At the MACE-MPA-0 (machine-learned potential) level, the (112̄0) face of BiMgO₃ (space group R3̄, rhombohedral) (film 8.4 angstroms in thickness) shows a γ_surf of 0.76 J m⁻².
At the DFT-PBEsol level, AlAsSZn (space group Cm, monoclinic) shows a computed E_gap of 1.16 eV.